Computed values

Q: What does r2SCAN meta-GGA give for the (332) surface plane of Ni4SiB (P4/nbm, tetragonal) (spin-unpolarized)?
A: The E_surf is 2.23 J m-2.

Q: What does DFT (PBEsol) give for the (100) surface plane of LiNiPtSb (P4/nmm, tetragonal) (spin-unpolarized)?
A: The E_surf is 0.89 J m-2.

Task: estimate the r2SCAN meta-GGA result for the (110) surface plane of FeSi-type RhSn.
Answer: E_surf 1.13 J m-2

Q: What does r2SCAN meta-GGA give for the (001) surface plane of Zr6RuOs2 (I4/mcm, tetragonal)?
A: The E_surf is 2.01 J m-2.

Q: What does r2SCAN meta-GGA give for the (111) surface plane of ruthenium tetraphosphide (P2_1/c, monoclinic) (remark: may be polar)?
A: The E_surf is 1.43 J m-2.

Task: estimate the r2SCAN+rVV10 result for the (301) surface plane of MgBe4Se5 (P2_1, monoclinic).
Answer: E_surf 0.59 J m-2

Task: estimate the r2SCAN meta-GGA result for the (100) surface plane of molybdenum oxytetrafluoride (I4, tetragonal).
Answer: E_surf 0.06 J m-2

Q: What does r2SCAN+rVV10 give for the (210) surface of Ba4HfAs4 (P-43n) (remark: may be polar)?
A: The E_surf is 0.79 J m-2.

Task: estimate the r2SCAN meta-GGA result for the (10-11) surface plane of zirconium nitride (P6_3/mmc, hexagonal).
Answer: E_surf 2.18 J m-2

Q: What does r2SCAN meta-GGA give for the (11-20) surface plane of TiWRe2 (R-3m, rhombohedral)?
A: The E_surf is 3.41 J m-2.

Task: estimate the r2SCAN meta-GGA result for the (010) surface plane of Cd3Te2S (Cc, monoclinic).
Answer: E_surf 0.31 J m-2

Task: estimate the r2SCAN+rVV10 result for the (100) surface plane of Ra4Ba4PtHf7O24 (P-43m, cubic) (remark: may be polar).
Answer: E_surf 1.49 J m-2

Task: estimate the r2SCAN+rVV10 result for the (201) surface plane of AlSbTe (Pnma, orthorhombic).
Answer: E_surf 0.58 J m-2

Q: What does r2SCAN meta-GGA give for the (4-3-11) surface plane of K7Th6F31 (R3, rhombohedral)?
A: The E_surf is 0.46 J m-2.

Task: estimate the r2SCAN meta-GGA result for the (111) surface plane of YMoN2 (Pnma, orthorhombic).
Answer: E_surf 2.10 J m-2

Task: estimate the r2SCAN meta-GGA result for the (111) surface plane of Sc3InO6 (Pcca, orthorhombic).
Answer: E_surf 1.09 J m-2